First-principles data

formula & system & functional & remark & result \\
\hline
gaseous SnMe3(OMe) & name: methoxotrimethyltin & ωB97M-V without VV10//ωB97X-D3(BJ) & not checked against measurements & isotropic static electronic polarizability 14.1 Å3 \\
InGaZnO4 (amorphous) & 13 non-hydroxyl O atoms (those within 4 Å of the defect) at interstitial H (charge -1; as a hydroxyl; nearest metals In at 2.6 Å, Zn at 2.6 Å, Ga at 2.7 Å, Ga at 2.8 Å and In at 3.0 Å) & DFT (r2SCAN) & not checked against measurements; a learned potential made the glass; metals trap two of the electrons, and in HSE06 such forms are almost never as stable as charge +1; includes a lasting rearrangement of the glass; without the cell's charged background, about 0.2 eV higher per unit of positive charge & average initial-state O 1s BE shift vs. the same atoms in the defect-free cell -0.06 eV \\